{"compound": "α-cristobalite SiO2(101) with 4.9 single silanols per nm²", "system": "band of the O-H stretch of weakly hydrogen-bonded OH bonded to Si (the higher in wavenumber of 2 such; 3 modes per cell) at the reacting site before the step O-H* + Hf(OiPr)4 → O-Hf(OiPr)3* + iPrOH, 1.6 nm² cell", "method": "PBEsol", "remark": "not checked against measurements; rough, from few k-points", "IR intensity per cell summed over both in-plane directions [km/mol]": 1200}
{"compound": "clean (-111) surface of HfO2 in the monoclinic phase", "system": "band of the Si-N stretch of N bonded to two C, Hf and Si (mixed with the symmetric Si-C stretch of CH3 bonded to Si; symmetric N-C stretch of CH3 bonded to N; one mode per cell) at the reacting site after the step SiMe2(NMe2)2 → SiMe2(NMe2)* + NMe2*, cell covering 1.3 square nanometres", "method": "PBEsol", "remark": "not checked against measurements; the product may have lower forms; rough, from few k-points", "IR intensity per cell summed over both in-plane directions [km/mol]": 15}
{"compound": "Mo(110) with no preadsorbed species", "system": "band of the skeletal bend at N bonded to two C and two Mo (the higher in wavenumber of 2 such; one mode per cell) at the reacting site after the step NMe2* → MeN=CH2* + H* (earlier: NMe2 is adsorbed alone), cell covering 1.1 square nanometres", "method": "r²SCAN+rVV10", "remark": "not checked against measurements; the product may have lower forms", "IR intensity per cell from the dynamic dipole normal to the surface [km/mol]": 0.0}
{"compound": "pristine Ge(001)(2×1)", "system": "band of the wag of BH2 bonded to two Ge (one mode per cell) at the reacting site after the step BH3(g) → BH2* + H* (at the two atoms of one dimer (bare Ge and bare Ge)), cell covering 2.6 square nanometres", "method": "PBEsol", "remark": "not checked against measurements; other bonds also changed, which the equation doesn't show; the product may have lower forms", "IR intensity per cell from the dynamic dipole normal to the surface [km/mol]": 0.5}
{"compound": "otherwise hydrogen-covered silicon (110) face", "system": "band of the Ge-H stretch of GeH bonded to Ge and two Si (one mode per cell) at the reacting site after the step SiH3CH3(g) → SiH2CH3* + H* (at two bonded surface atoms (bare Ge and bare Ge)), cell covering 1.3 square nanometres", "method": "PBEsol", "remark": "not checked against measurements; the product may have lower forms; rough, from few k-points", "IR intensity per cell summed over both in-plane directions [km/mol]": 130}
{"compound": "Ru(0001) with hcp-site O at one-quarter-monolayer coverage in a (2×2) arrangement", "system": "band of the up-and-down vibration of H bonded to three Ru (one mode per cell) at the reacting site after the step RuCp2 → C10H9Ru* + H* (RuCp2 dissociates at a C-H bond of a ring), cell covering 1.0 square nanometres", "method": "rev-vdW-DF2", "remark": "not checked against measurements; the product may have lower forms", "IR intensity per cell from the dynamic dipole normal to the surface [km/mol]": 0.0}
{"compound": "β-phase Si3N4 (0001) surface with areal densities of 6.0 NH2/nm² and 6.0 NH/nm²", "system": "band of the wag of NH2 bonded to Hf and Si (the higher in wavenumber of 2 such; one mode per cell) at the reacting site after the step N-H* + N-Hf(NH2)3* → (N)2Hf(NH2)2* + NH3 (earlier: HfCl4 binds at N-H and loses Cl as HCl, then NH3 replaces the grafted group's Cl with NH2, releasing HCl (three times)), cell covering 1.5 square nanometres", "method": "rev-vdW-DF2", "remark": "not checked against measurements; the product may have lower forms", "IR intensity per cell from the dynamic dipole normal to the surface [km/mol]": 19}
{"compound": "a-InGaZnO4 surface at a coverage of 6.9 OH/nm²", "system": "band of the O-H stretch of OH bonded to Ga and In (one mode per cell) at the reacting site before the step O-H* + SiH3(NiPr2) → O-SiH3* + HNiPr2, cell covering 1.2 square nanometres", "method": "PBEsol", "remark": "not checked against measurements; one small patch, and a learned potential made the glass", "IR intensity per cell from the dynamic dipole normal to the surface [km/mol]": 12}